C$_{12}$H$_{28}$NiP$_{2}$Se$_{4}$ in P2$_{1}$/c, pressure: 1.5 GPa; r2SCAN+rVV10; distance from phosphorus to the furthest atom in its first coordination sphere 1.830 Å; ΔV/V -9.694 %
Ir5Cu in P4/mmm; r²SCAN; bulk modulus K 319 GPa